With rigid-ion Morse (force field), we obtain for MgAl2O4 spinel in Fd-3m (biaxially strained by -1.5% in the (110) plane, cell otherwise fixed) a strain energy of 6.650 meV per atom and an average in-plane normal stress (+ tensile, − compressive) of -7.805 GPa.

With r2SCAN, we obtain for Ni2Cu4SnSb7 in Pm a ΔHf of 0.0 eV atom⁻¹.